Rh(111) (clean surface), surface Rh atom (bonded to 9 Rh, and to N and 3 Si of the adsorbate; level with the adsorbate-free surface's top heavy atom) beside reacted trisilylamine (split into H3NSi3 (on Rh) and 6 × H (on Rh)), at a coverage of 1.01/nm²
functional: RPBE ΔSCF on r2SCAN+rVV10 geometries
remark: its lab check passed, but had no case like this; other products may be lower
Rh 3d5/2 BE (vs. E$_F$, one-point calibration to experiment): 307.36 eV
ΔBE(Rh 3d5/2) vs. the substrate peak: 0.14 eV